Computed values

crystal; space group; theory; bulk modulus [GPa]
orthorhombic Mg2ZnAl; Amm2; PET-OMat-S (machine-learned potential); 49
rhombohedral BaLa2Fe; R-3m; PET-OMat-S (machine-learned potential); 18
Ca2VInAl2S8; P-42m; PET-OMat-S (machine-learned potential); 36
Cs2TlCrF6; Fm-3m; LDA+U; 52
tetragonal Rb2CuAuC4; P4/mmm; r2SCAN meta-GGA; 34
tetragonal MoCo2Pt; P4/mmm; DFT (PBEsol); 292
CaLa2O4; Fd-3m; CAM-B3LYP; 97
orthorhombic MgHg3Se2Te2; Cmm2; PET-MAD-S 1.6 (machine-learned potential); 42